Calculated properties

ωB97M-V//r²SCAN+rVV10 run on hydroxylated α-cristobalite SiO2(101) with 4.9 single silanols per nm², etch step (*NH)2(*O)SiF + HF(g) + HF(g) → (*NH)(*O)SiF2···*NH2 + HF(g) (HF adding across the Si-N back bond, with a second HF as the proton's relay; NH in place of two of the site's O neighbours), 1.63 nm² slab cell (remark: not checked against measurements; a better way to the gas may need less) finished: energy to desorb the gaseous product = 0.62 eV
RPBE//r²SCAN+rVV10 run on (111) surface of silicon with one F atop every top-layer Si atom, etch step (*Si)SiF3 + F2(g) → *SiF + SiF4(g) (F2 breaking the last Si-Si back bond; once the site has reacted with 2 F2), 1.15 nm² slab cell (remark: not checked against measurements; a better way to the gas may need less; an adsorbed atom starts beneath the surface; other bonds change too; the product probably lies well above its usual form) finished: energy to desorb the gaseous product = -0.28 eV